| crystal | symmetry | case | functional | result |
|---|---|---|---|---|
| Au3Co2Ti3(10-10) surface | P-62m | 17.6 Å thick film | r2SCAN meta-GGA | mean NN distance 2.530 Å; z_max − z_min of the slab's atomic positions 16.21 Å; shortest interatomic distance d_min 2.325 Å |
| Sn2Ta(11-20) surface | P6222 | 11.6 Å thick film | r2SCAN meta-GGA | mean NN distance 2.855 Å; z_max − z_min of the slab's atomic positions 10.93 Å; shortest interatomic distance d_min 2.736 Å |
| Mn2YGeSi(100) surface | I4mm | 5.8 Å thick film | DFT (PBEsol) | mean NN distance 2.451 Å; z_max − z_min of the slab's atomic positions 4.058 Å; shortest interatomic distance d_min 2.269 Å |
| Heusler HfPd2Sn | Fm-3m | (110) surface, 6.9 Å film | r2SCAN meta-GGA | mean NN distance 2.773 Å; z_max − z_min of the slab's atomic positions 4.873 Å; shortest interatomic distance d_min 2.713 Å |
| TiAl6 | C2/m | (100) surface, 14.2 Å film | r2SCAN meta-GGA | mean NN distance 2.732 Å; z_max − z_min of the slab's atomic positions 13.05 Å; shortest interatomic distance d_min 2.716 Å |
| GaAl2P2Sb | I-4m2 | (100) surface, 6.0 Å film | r2SCAN meta-GGA | mean NN distance 2.406 Å; z_max − z_min of the slab's atomic positions 4.886 Å; shortest interatomic distance d_min 2.348 Å |
| ε-Ni3N(11-20) surface | - | 6.8 Å thick film | r2SCAN meta-GGA | mean NN distance 1.827 Å; z_max − z_min of the slab's atomic positions 5.746 Å; shortest interatomic distance d_min 1.770 Å |
| ordered In0.8Al0.2As0.2Sb0.8(100) surface | Imm2 | 9.0 Å thick film | HSE06 hybrid DFT | mean NN distance 2.720 Å; z_max − z_min of the slab's atomic positions 7.727 Å; shortest interatomic distance d_min 2.611 Å |
| Sn5Sr(010) surface | Immm | 6.9 Å thick film | r2SCAN meta-GGA | mean NN distance 3.024 Å; z_max − z_min of the slab's atomic positions 6.564 Å; shortest interatomic distance d_min 2.914 Å |
| Pd4NiIn5 | P4/mmm | (110) surface, 4.5 Å film | r2SCAN meta-GGA | mean NN distance 2.746 Å; z_max − z_min of the slab's atomic positions 2.598 Å; shortest interatomic distance d_min 2.682 Å |
| ThAu2In | - | (110) film, about 12 Å thick, with Pd for the outermost Au | DFT (PBEsol) | mean NN distance 2.904 Å; z_max − z_min of the atomic positions 9.948 Å; distance from a substituted site to the nearest host atom in the film 2.775 Å |
| Sr3P2(10-10) surface | P-3m1 | 8.8 Å thick film | DFT (PBEsol) | mean NN distance 2.914 Å; z_max − z_min of the slab's atomic positions 7.256 Å; shortest interatomic distance d_min 2.899 Å |